* amorphous indium gallium zinc oxide with an atomic ratio of In:Ga:Zn = 5:1:3, In atom (bonded to 6 O; 3.21 Å from the defect) at an O vacancy holding one H (charge -1; as H on metal; the missing O was bonded to 3 In and 1 Zn; nearest metals In at 1.6 Å, In at 2.0 Å, Zn at 2.1 Å, In at 2.7 Å and In at 3.4 Å): r²SCAN (remark: not checked against measurements; a learned potential made the glass; it may ionize in a larger cell; metals trap two of the electrons, and in HSE06 such forms are almost never as stable as charge +1; without the cell's charged background, about 0.2 eV higher per unit of positive charge; with the core hole its sign may differ) initial-state In 1s binding-energy shift (relative to its element's mean in the defect-free film) 0.00 eV, initial-state In 1s binding-energy shift (relative to the same atom without the defect) 0.04 eV
* missing O atom with 2 H atoms added, near the boundary of amorphous HfO2 on amorphous SiO2, 2.0 angstroms inside the HfO2 (amorphous) from interface 1: HISS (remark: one site in one model; the defect moves or rebonds away from this site; a lower structure may be missing; not checked against measurements) binding energy (positive if bound) relative to 2 free H atoms (charge +2 before and after) 4.70 eV, binding energy (positive if bound) relative to 2 free H atoms (Fermi level at mid-gap of amorphous HfO2) 4.70 eV
* H at an interstitial site in amorphous In-Sn-Zn oxide (In:Sn:Zn = 1:1:1 at. ratio), simulation cell of 150 atoms, sample ID 2: HISS (remark: a learned potential made the glass; the activation energy is too high, to judge by measurements on In-Ga-Zn oxides) long-range migration barrier from the deepest site (charge +1) 1.87 eV
* (101)-oriented alpha-cristobalite SiO2 with 4.9 Q3 Si-OH surface sites per nm², gain peak (mostly the free N-H stretch of hydrogen-bonded NH2 bonded to Mo) in the infrared difference spectrum (after less before, reacting groups only, field normal to the surface, 20 cm-1 line width) of the step O-MoOCl3* + NH3 → O-MoOCl2(NH2)* + HCl (earlier: MoOCl4 binds at O-H and loses Cl as HCl), A_cell = 1.6 nm²: r2SCAN+rVV10 (remark: such values missed their lab check in r2SCAN+rVV10; the product may have lower forms) harmonic wavenumber 3539 cm-1
* amorphous indium gallium oxide with an atomic In:Ga ratio of 3:1, O atom (bonded to 3 Ga at 1.85 to 2.06 Å), no defects, quench #8: HSE06 on r2SCAN geometries (remark: such values missed their lab check; a learned potential made the glass) quadrupole coupling C_Q of ¹⁷O 5.24 MHz
* amorphous indium gallium zinc oxide with an atomic ratio of In:Ga:Zn = 1:3:6, O atom (neighbours Zn at 1.89 Å (which has 4 O), Zn at 1.89 Å (4 O), In at 2.02 Å (5 O)), melt-quench model no. 7, without defects, 1 eV smearing, energy calibration from the experimental ZnO peak position: r2SCAN with half a core hole (remark: not checked against measurements; a learned potential made the glass) peak cross-section of the O K-edge absorption (1st of 2 peaks) 1.39 Mb, peak cross-section of the O K-edge absorption (2nd of 2 peaks) 0.68 Mb
* β-gallium sesquioxide, (Si_Ga + Li_Ga) complex, charge +1, spin 1, on the Ga site with 4 O at a mean 1.84 Å and the Ga site with 4 O at a mean 1.84 Å, about C1 symmetry, nucleus: O with 1 Li at 1.97 Å and 2 Ga at 2.00 to 2.03 Å, with the most spin: HSE06 net p spin on the atom (in its PAW sphere) 0.729 electrons
* wurtzite gallium mononitride, W_i defect, charge +2, spin 1, about Cs symmetry, nucleus: N with 4 Ga at 1.99 to 2.00 Å and 1 W at 2.54 Å, 2.54 Å from the atom with the most spin: r2SCAN on HSE06 geometries (remark: in a test radical the isotropic part was over 25% off the all-electron value) isotropic ¹⁴N hyperfine coupling a 16.3 MHz, axial ¹⁴N hyperfine coupling b (A∥ = a + 2b) 1.05 MHz
* amorphous In-Ga-Zn oxide (In:Ga:Zn = 2:1:2), O atom (bonded to 2 In, 1 Ga and 1 Zn; 3.22 Å from the defect) at an O vacancy with one H 2.2 Å away (charge -1; as H on metal; the missing O was bonded to 3 In and 1 Ga; the metals nearest to the vacant site are Ga at 1.6 Å, In at 2.2 Å, In at 2.5 Å, In at 2.5 Å and Ga at 3.4 Å): HSE06 on r2SCAN geometries (remark: such values missed their lab check; a learned potential made the glass; it may ionize in a larger cell; metals trap two of the electrons, and in HSE06 such forms are almost never as stable as charge +1) quadrupole coupling C_Q of ¹⁷O 3.15 MHz
* adsorbate-free Mo(110), band of the up-and-down vibration of H bonded to three Mo (mixed with the in-plane vibration of H bonded to three Mo; one mode per cell) at the reacting site after the step Et* → CH2=CH2* + H* (earlier: Et is adsorbed alone), A_cell = 1.1 nm²: r2SCAN+rVV10 (remark: the product may have lower forms) share of the named motion in the band 64 %
* Si dangling bond (backed by two Si and one Ge) with added SH near the interface of SiO2 on Si0.5Ge0.5(001) strained to Si, within Si0.5Ge0.5, 0.8 Å from interface no. 2: HISS (remark: one site in one model; shallow levels aren't counted; a lower structure may be missing; its depth differs with its charge) stable charge across the gap of Si0.5Ge0.5 0.00 e
* cubic gallium monophosphide, Pd_Ga defect, spin state with total moment 1 μB for defect charge -2 and 0 μB for defect charge -3: HISS (remark: such values missed their lab check) emission width at 0 K (hole capture at charge -3) 0.16 eV
* fluorinated (-111) facet of m-HfO2 carrying 18.3 F per square nanometre, reaction Hf(PMe3)* + 4 F* → Hf vacancy + HfF4(PMe3)(g) at a top Hf atom (originally bonded to 6 F; already out on the surface, 6.3 Å from its lattice site), rebuilt surface geometry, in-plane cell area 1.31 nm²: r2SCAN+rVV10 (remark: not checked against measurements; a state may be metastable; the surface has many rebuilt forms, and lower ones may exist; the surface is metastable, as it has a lower form) desorption energy of the etch product 3.39 eV
* p(2×2)-O/Ir(111) (0.25 ML, fcc hollow), surface Ir atom (bonded to H, O and 9 Ir; 1.2 Å below the adsorbate-free surface's top heavy atom; one of 2 alike) beside reacted SiH3(NMe2) (split into C2H7NSi (on Ir and O), H (on Ir) and OH (with O from the slab, with no bond to the surface)), adsorption density 0.98 nm⁻²: r2SCAN on r2SCAN+rVV10 geometries (remark: other products may be lower) Bader charge of Ir (ground state) 0.23 e, Bader charge of Ir (with the core hole, counting its charge) 0.07 e
* adsorbed N2O on clean AlN(10-10), 1.08 intact molecules per nm²: RPBE-D3//r2SCAN+rVV10 (remark: not checked against measurements) adsorption energy (negative if bound) -1.35 eV
* gaseous PMe2(tBu), name: (tert-butyl)dimethylphosphine: r2SCAN-D4//ωB97X-D3(BJ) (remark: this method's mean absolute error is over its lab check's limit) vertical ionization energy 7.96 eV